Simulation summary

Calculations on amorphous Al35Ti7Te58 oxide with r2SCAN+rVV10 (remark: a learned potential made the glass; this method failed its lab check; its conductivities tend to be low) yield a κAF(300 K) of 0.568 W m⁻¹ K⁻¹ and a thermal diffusivity at 300 K of 0.269 mm²/s.